We ran DFT-r2SCAN on Al7Ru5Zr6 [P63/mcm] and found that its volume is 16.7 Å³/atom.